PBEsol predicts that CoNiAgCu in Pmm2 (-0.5% uniaxial strain along [001]) has a calculated Eg of 0.0 eV.
HSE06 predicts that Mg6TiO8 in Fm-3m (uniaxial ε_[001] = +2%, ε⊥ = 0) has a calculated Eg of 5.5 eV.